crystal; system; method; remark; ²⁹Si a_iso [MHz]; ²⁹Si anisotropic HFCC A_aniso (A∥ = A_iso + 2A_aniso) [MHz]
elemental silicon; As_Si-F_i pair, charge +1, spin 1/2, about Cs symmetry, nucleus: Si with 4 Si at 2.34 to 2.36 Å, 5.51 Å from the atom with the most spin, mean of 2 alike; r²SCAN on HSE06 geometries; "this charge is never the stable one; probably depends on the cell's size; the isotropic part lacks core polarization"; -25.2; -1.21